Computed values

We ran r²SCAN on Sr2CoN2 (#139) and found that its density is 4.70 g/cm³, its energy above competing phases is -11 meV/atom and its cohesive energy is 4.26 eV/atom.
We ran r²SCAN on LiBiTc2O6 (R-3) and found that its largest atomic moment is 1.60 μB, its magnetisation is 0.00 T and its lead of parallel spins over the best other order is -211 meV per magnetic atom.